Computed values

4H-silicon carbide, Si-site vacancy adjacent to a F interstitial defect, 4H structure, Si h-site, defect charge -1, spin state S = 1, approximate point group Cs | PBEsol on HSE06 geometries | net spin on all the C atoms 1.74 electrons | net spin on all the F atoms 0.10 electrons | net spin on all the Si atoms 0.16 electrons